DFT results

crystal; space group; method; remark; result
Ca2MnV2O8; C2/m, no. 12; PET-OMat-S (machine-learned potential); -; cell volume per atom 12 Å^3/atom
SrCaAu3Ag; C2, no. 5; r2SCAN meta-GGA; doubtful: the cell and its end members may not have kept one structure; excess enthalpy over a mechanical mixture of Fmmm Sr2Au3Ag and Fmmm Ca2Au3Ag 5.382 meV atom⁻¹